Calculated properties

Formula & Symmetry & System & Method & Remark & Result & experiment \\
\hline
CsGaCl3 & P-1, #2 & - & PBEsol & - & lattice constant a 6.184 Å; lattice constant b 7.115 Å; lattice constant c 8.333 Å; density 3.019 g/cm³; mean distance to the nearest neighbour 2.488 Å; shortest distance between two atoms 2.241 Å & - \\
In5N2P2Sb & I-4m2 & - & PBEsol & - & density of states within about 0.4 eV of the Fermi level 0.217 states/eV per atom & - \\
Pd2Au8Ag & C2/m, #12 & - & optB88-vdW & doubtful: it includes the strain energy of another functional's geometry & energy of formation -0.05 eV/atom & - \\
wurtzite-stannite MgCu2SiS4 & - & Ta_{Mg}, substituted fraction x = 1/4 & PET-OMat-S (machine-learned potential) & - & substitution energy 4.02 eV & - \\
TiSn3S6Se2 & R-3m, #166 & - & r²SCAN & - & onset of strong absorption (10 per μm) 1.431 eV; reflectance at 589 nm 29.10 %; refractive index at 589 nm 3.100; extinction coefficient at 589 nm 0.825; refractive index at 193 nm 2.108; extinction coefficient at 193 nm 2.183 & - \\
La2Ag2Al3 & C2/m, #12 & Ga_{Al} (5-fold site), substituted fraction x = 1/12 & HSE06 & - & substitution energy -0.22 eV & - \\
Cs2AcYS4 & P2/m & Br substituting for S (next to 2 Ac and 1 Y), 1 in 16 & r²SCAN & doubtful & net spin moment of the cell 0.000 μB; largest spin moment on one atom 0.000 μB & - \\
(11-20)-oriented cadmium sulphide surface & R3m, #160 & 8.2 Å thick film & r²SCAN & - & ionization energy 6.34 eV & CdS (P63mc): ionisation energy 7.21 eV \\
Li2MnBr4 & Cmmm, #65 & Zn_{Li}, substituted fraction x = 1/8 & PBEsol & - & substitution energy 3.20 eV & - \\
V4InC2As & P-6m2, #187 & Ti_{V} (site 2 of 2), substituted fraction x = 1/16 & LDA & doubtful: it includes the strain energy of another functional's geometry & substitution energy -0.67 eV & - \\
ordered InSe0.25S0.75 & - & two-dimensional (2D) nanosheet & vdW-DF-C09 & doubtful & electron affinity 4.46 eV & - \\
Cs2AuCuSe2 & C2/m, #12 & neutral Cs_{Au}, 36-atom supercell & DSH & - & calculated widest gap near the Fermi level 3.787 eV; calculated gap between filled and empty levels 3.787 eV & - \\
ZrRhAs & P31m & neutral Rh vacancy, 27-atom cell & r²SCAN & - & mean outward shift of the defect site's first shell of neighbours -0.057 Å; largest shift of a host atom 0.105 Å & - \\
Fe2RhAu & P4/mmm, #123 & neutral v_{Au}, 32-atom supercell & HSE06 & - & density of states within about 0.4 eV of the Fermi level 0.413 states/eV per atom; spin polarisation near the Fermi level -53.64 %; net spin moment of the cell 59.88 μB; largest spin moment on one atom 3.479 μB & - \\
double perovskite Sr2CoNbO6 & Fm-3m, #225 & La_{Sr}, substituted fraction x = 1/8 & r2SCAN+rVV10 & doubtful: the cells may be in different spin or electronic states, so their differences needn't come from the stated change & net spin moment of the cell 15 μB & - \\
InSbSSe2 & - & neutral Se-on-In antisite in a sheet, 35-atom cell & HSE12 & - & calculated widest gap near the Fermi level 1.135 eV; calculated gap between filled and empty levels 1.135 eV; net spin moment of the cell 1 μB; largest spin moment on one atom 0.183 μB & - \\
nickel diselenide & P-3m1, #164 & two-dimensional (2D) nanosheet, 2 layers thick & LDA & - & work function 5.02 eV & - \\
Mn3Ru3ZnP4 & P-6m2, #187 & As_{P} (9-fold site), substituted fraction x = 1/12 & vdW-DF2 & doubtful: it includes the strain energy of another functional's geometry & substitution energy 0.84 eV & - \\
TiV3Rh4 & I4/mmm & - & MACE-MPA-0 (machine-learned potential) & - & bulk modulus 202 GPa & - \\
Pb2SnS3 & - & (100) film, about 8 Å thick ({110} on the underlying cubic axes), with Hg for the outermost Pb & LDA+U & - & electron affinity 5.00 eV & - \\
ZrVCu2Ge4 & P4mm, #99 & In_{Ge} (next to 4 Cu and 4 V), substituted fraction x = 1/16 & LDA & - & density of states within about 0.4 eV of the Fermi level 0.379 states/eV per atom & - \\
Mg3RuRh2Sn3 & P-62m, #189 & neutral Mg_{i}, 27-site supercell, all Δμ = 0 relative to the elemental phases & rVV10 & doubtful: it includes the strain energy of another functional's geometry & defect formation energy 2.07 eV & - \\
(110)-oriented La4YIn5 surface & P4/mmm, #123 & 10.8 Å thick film & HSE06 & - & calculated band gap 0.00 eV & - \\
TaWN2 & Cmc21 & (110) surface, 4.1 Å film & HSE06 & - & work function 3.29 eV & - \\